The reaction C3H9Si* → CH3* + C2H6Si* at a full inhibitor layer of (diethylamino)trimethylsilane (bound by SiMe3(NEt2) → C4H10N* + SiC3H9*; 1.3 per nm²) on clean Mo(110) (surface cell area 1.54 nm²) was studied in r2SCAN+rVV10, where its partial charge of the reacting Mo atom at the transition state from Bader analysis equals 0.19 e, its partial charge of the reacting Si atom at the transition state from Bader analysis equals 1.43 e and its partial charge of the reacting C atom at the transition state from Bader analysis equals -0.49 e.